Computed values

| Formula | Symmetry | Method | Bulk elastic modulus [GPa] |
|---|---|---|---|
| NbO5P | P4/nmm | MACE-MPA-0 (machine-learned potential) | 93 |
| NiCuAl3 | P3m1 | DFT-PBEsol | 129 |